{"formula": "Y3SnC", "sg": "Pm-3m", "xc": "DFT-r2SCAN", "interband imaginary permittivity ε″ at 3 eV": 9.7, "interband imaginary permittivity ε″ at 5 eV": 8.2}
{"formula": "Hf2MnGa", "sg": "P4/mmm", "xc": "DFT-r2SCAN", "interband imaginary permittivity ε″ at 3 eV": 22, "interband imaginary permittivity ε″ at 5 eV": 9.6}
{"formula": "NbTiB₂", "sg": "Amm2, no. 38", "xc": "DFT-r2SCAN", "interband imaginary permittivity ε″ at 0.5 eV": 15, "interband imaginary permittivity ε″ at 0.75 eV": 15, "interband imaginary permittivity ε″ at 1 eV": 18, "interband imaginary permittivity ε″ at 1.25 eV": 20, "interband imaginary permittivity ε″ at 1.5 eV": 22, "interband imaginary permittivity ε″ at 2 eV": 20}
{"formula": "La₂SbP", "sg": "R-3m, no. 166", "xc": "r2SCAN+rVV10", "interband imaginary permittivity ε″ at 3 eV": 10, "interband imaginary permittivity ε″ at 5 eV": 7.8}
{"formula": "PtIrSc₂", "sg": "P4/mmm, no. 123", "xc": "DFT-r2SCAN", "interband imaginary permittivity ε″ at 0.5 eV": 71, "interband imaginary permittivity ε″ at 0.75 eV": 32, "interband imaginary permittivity ε″ at 1 eV": 17, "interband imaginary permittivity ε″ at 1.25 eV": 14, "interband imaginary permittivity ε″ at 1.5 eV": 13, "interband imaginary permittivity ε″ at 2 eV": 8.8}
{"formula": "BaCoZnP", "sg": "P4/nmm", "xc": "r2SCAN+rVV10", "interband imaginary permittivity ε″ at 3 eV": 6.0, "interband imaginary permittivity ε″ at 5 eV": 5.1}
{"formula": "In₆ScY₅", "sg": "Immm, no. 71", "xc": "DFT-r2SCAN", "interband imaginary permittivity ε″ at 3 eV": 12, "interband imaginary permittivity ε″ at 5 eV": 6.2}
{"formula": "Pt₂Zr₂Hf₃", "sg": "C2/m, no. 12", "xc": "DFT-r2SCAN", "interband imaginary permittivity ε″ at 3 eV": 14, "interband imaginary permittivity ε″ at 5 eV": 11}
{"formula": "Ag₂MgY₃", "sg": "P4/mmm, no. 123", "xc": "DFT-r2SCAN", "interband imaginary permittivity ε″ at 3 eV": 6.7, "interband imaginary permittivity ε″ at 5 eV": 4.2}
{"formula": "HfPd8Zn2", "sg": "C2/m", "xc": "DFT-r2SCAN", "interband imaginary permittivity ε″ at 3 eV": 15, "interband imaginary permittivity ε″ at 5 eV": 6.6}
{"formula": "NiAs-type TiSe", "sg": "P63/mmc", "xc": "DFT-r2SCAN", "interband imaginary permittivity ε″ at 0.5 eV": 40, "interband imaginary permittivity ε″ at 0.75 eV": 32, "interband imaginary permittivity ε″ at 1 eV": 29, "interband imaginary permittivity ε″ at 1.25 eV": 25, "interband imaginary permittivity ε″ at 1.5 eV": 17, "interband imaginary permittivity ε″ at 2 eV": 11}
{"formula": "CuIr₂B₂", "sg": "I4/mmm, no. 139", "xc": "DFT-r2SCAN", "interband imaginary permittivity ε″ at 0.5 eV": 25, "interband imaginary permittivity ε″ at 0.75 eV": 12, "interband imaginary permittivity ε″ at 1 eV": 7.7, "interband imaginary permittivity ε″ at 1.25 eV": 11, "interband imaginary permittivity ε″ at 1.5 eV": 13, "interband imaginary permittivity ε″ at 2 eV": 21}
{"formula": "GaRhNiZr", "sg": "I-4m2, no. 119", "xc": "DFT-r2SCAN", "interband imaginary permittivity ε″ at 3 eV": 15, "interband imaginary permittivity ε″ at 5 eV": 13}
{"formula": "Pd₄Ba₂As₃P", "sg": "P-4m2, no. 115", "xc": "DFT-r2SCAN", "interband imaginary permittivity ε″ at 3 eV": 5.6, "interband imaginary permittivity ε″ at 5 eV": 7.1}
{"formula": "Nb₃CaBa₄O₁₂", "sg": "Im-3m, no. 229", "xc": "DFT-r2SCAN", "interband imaginary permittivity ε″ at 0.5 eV": 0.23, "interband imaginary permittivity ε″ at 0.75 eV": 0.00, "interband imaginary permittivity ε″ at 1 eV": 0.06, "interband imaginary permittivity ε″ at 1.25 eV": 0.97, "interband imaginary permittivity ε″ at 1.5 eV": 0.97, "interband imaginary permittivity ε″ at 2 eV": 0.03}
{"formula": "MoRu2Zn", "sg": "P4/mmm", "xc": "DFT-r2SCAN", "interband imaginary permittivity ε″ at 0.5 eV": 32, "interband imaginary permittivity ε″ at 0.75 eV": 34, "interband imaginary permittivity ε″ at 1 eV": 36, "interband imaginary permittivity ε″ at 1.25 eV": 31, "interband imaginary permittivity ε″ at 1.5 eV": 33, "interband imaginary permittivity ε″ at 2 eV": 35}